Compound; Case; Method; Remark; Electric quadrupole interaction constant C_Q(⁶⁷Zn) [MHz]
amorphous Ga-Zn-O with Ga:Zn = 1:1; "Zn atom (bonded to 5 O; 3.67 Å from the defect) at an O vacancy with one H 2.8 Å away (charge -1; as H on metal; the missing O was bonded to 2 Ga and 1 Zn; the metals nearest to the vacant site are Ga at 1.5 Å, Zn at 1.9 Å, Ga at 2.1 Å, Zn at 3.3 Å and Ga at 3.4 Å)"; LAK on r2SCAN geometries; "such values missed their lab check; a learned potential made the glass; metals trap two of the electrons"; 35.5